First-principles data

Crystal, Space group, Case, Functional, Remark, Result, measured
Ag (111) deposited on α-cristobalite-structured SiO2 (111), -, -, r2SCAN+rVV10, this method failed a lab check: a work of adhesion's change between two substrates, ideal work of separation 0.27 J/m2; W_ad (capped at 2γ_metal) 0.27 J/m2; contact angle (CA) 141 deg, "Ag on SiO2: work of adhesion 0.174 J/m² (1373 K, liquid metal, in He-5%H2, sessile drop)"
AlScLa2O6, No. 14, "substitutional Mg impurity at the Sc site (Mg(Sc)), growth conditions giving the lowest defect formation energy", r2SCAN with HSE06 band edges, -, defect formation enthalpy with the Fermi energy at midgap -0.99 eV, -
SrZn2(AsO4)2, P21/c, "Mn on Zn's site, site 4e at 0.43 0.07 0.72, in the growth that favours it most", r2SCAN with HSE06 band edges, further charges may be stable, defect formation enthalpy with the Fermi energy at midgap 0.45 eV, -
SnCdAg2S4, No. 6, -, HSE06 + spin-orbit coupling, -, S_undoped(300 K) -439 μV/K; S_undoped(600 K) -242 μV/K; S_undoped(900 K) -176 μV/K, -
CoAgLiF6, No. 15, -, r2SCAN+U, -, lithium electric field gradient (V_zz) -0.08 ×10²¹ V/m²; Li quadrupolar asymmetry parameter η_Q 0.37; Li quadrupolar coupling constant C_Q (absolute value) 0.078 MHz; highest nuclear quadrupole resonance frequency of lithium 0.040 MHz; silver electric field gradient (V_zz) -20.1 ×10²¹ V/m²; Ag quadrupolar asymmetry parameter η_Q 0.22, -
PbBa2B6O12, No. 167, evaluated at temperature T = 300 K, r2SCAN, -, frequency at 90% cumulative lattice thermal conductivity for 100 nm grains 127 cm^-1, -
LaAs2P3, No. 11, -, r2SCAN + spin-orbit coupling, "The undoped crystal's own electrons and holes change the coefficient by 10 μV/K or more up to 10²⁰ per cm³ at 300 K, up to 10²⁰ at 600 K and up to 10²⁰ at 900 K, and the second set's often at heavier doping and lower temperature too. Those values, of which some even have their sign reversed, hang on the overlap, and on giving electrons and holes the same relaxation time. r2SCAN can close a real gap. HSE06 gives these bands a gap of 0.09 eV", intrinsic thermopower at 900 K with a scattering rate proportional to the density of states -6 μV/K, -
CaBa14Na17N6, No. 2, -, r2SCAN, -, calcium electric field gradient (V_zz) -0.18 ×10²¹ V/m²; Ca quadrupolar asymmetry parameter η_Q 0.81; Ca quadrupolar coupling constant C_Q (absolute value) 0.180 MHz; highest nuclear quadrupole resonance frequency of calcium 0.036 MHz, -
Sr3GeO, Pnma, holes, HSE06 + spin-orbit coupling, -, thermoelectric power (TEP) at 300 K with doping of 1e+21 per cubic centimetre 28 μV/K, -
SrIrGeSi2, I4mm, -, r2SCAN, -, iridium electric field gradient (V_zz) -1.76 ×10²¹ V/m²; Ir quadrupolar asymmetry parameter η_Q 0.00, -
VAg3Se3S, No. 160, -, HSE06 + spin-orbit coupling, "The electrons are so heavy that they may hop rather than move in bands, which the calculation assumes", "σ_a/τ (undoped, 900 K) 0.0014 ×10¹⁸ per Ω m s; undoped electrical conductivity over relaxation time along the c axis at 900 K 0.0015 ×10¹⁸ per Ω m s", -
HfFe4B, P6/mmm, -, r2SCAN + spin-orbit coupling, -, local orbital moment on B for spin quantisation along the c axis 0.000 μB; m_L(B) with spins along the a direction -0.002 μB, -